Simulation summary

intermetallic MoRh6Ga (P4/mmm) by DFT (PBEsol) => minimum optical phonon frequency ω_min at the Γ point (imaginary modes negative) 114.1 cm⁻¹, basal-plane resistivity due to electron-phonon scattering at room temperature 13.92 μΩ cm, phonon-induced electrical resistivity in the c direction at room temperature 15.08 μΩ cm, e-ph coupling constant 0.329, electron mean free path (EMFP) at room temperature 6.911 nm
ordered PbGe0.5Sn0.5 (Pmm2) by HSE06 hybrid DFT => bulk elastic modulus 38 GPa
WMoC2 (P-6) by r2SCAN meta-GGA => density 11.40 g/cm^3, mean NN distance 2.056 angstrom, cell length a 5.194 angstrom, unit-cell parameter c 5.684 angstrom, average distance from the Mo site to its first coordination shell 2.081 angstrom
Ni2Cu2Al (I4/mmm), -2% biaxial strain in the (001) plane by r2SCAN meta-GGA (remark: without LO-TO splitting) => highest Γ-point phonon frequency 348 cm⁻¹